Calculations on the band of the O-H stretch of weakly hydrogen-bonded OH bonded to Si and Zr (one mode per cell) at the reacting site after the step Zr-O-H* + HfCl4 → Zr-O-HfCl3* + HCl (earlier: ZrCl4 binds at O-H and loses Cl as HCl, then H2O replaces the grafted group's Cl with OH, releasing HCl (three times)) on OH-terminated α-cristobalite SiO$_2$(101) with 4.9 single Si-OH groups per nm² (1.6 nm² cell) with r2SCAN+rVV10 (remark: such values missed their lab check in r2SCAN+rVV10; the product may have lower forms; rough for a hydrogen-bonded group) yield an anharmonicity-corrected wavenumber (Morse model) of 3361 1/cm.